Calculated properties

crystal	space group	case	functional	n-type power factor anisotropy at 600 K (AMSET, best-axis peak over worst-axis value at the same doping)	maximum figure of merit zT under electron doping at 600 K using an assumed lattice thermal conductivity	electron deformation potential [eV]	high-frequency dielectric constant used as input to AMSET
RaPo	Fm3̄m, cubic	temperature: 600, carriers: electrons, doping: 19	r2SCAN	1.0	0.43	3.0	5.9